Q: What does r2SCAN meta-GGA give for Hg substituting for Sb in La2CuSbS5 (Ima2) (1 in 4)?
A: The substitutional energy is 1.88 eV.

Task: estimate the vdW-DF-C09 result for Pd substituting for Cu (site 1 of 3) in AgCu3Al6 (P3m1) (1 in 12) (remark: doubtful: it includes the strain energy of another functional's geometry).
Answer: substitutional energy -1.70 eV

Q: What does HSE06 hybrid DFT give for a Ga-for-Zn substitution in AgCuZnSnTe$_{4}$ (I$\bar{4}$) (site fraction 1/5) (remark: doubtful: it includes the strain energy of another functional's geometry)?
A: The substitutional energy is 0.58 eV.

Task: estimate the HSE06 hybrid DFT result for an Al-for-Si substitution (site 5 of 5) in Sn$_{3}$Si$_{5}$C$_{6}$Ge$_{2}$ (P1) (site fraction 1/10).
Answer: substitutional energy -1.37 eV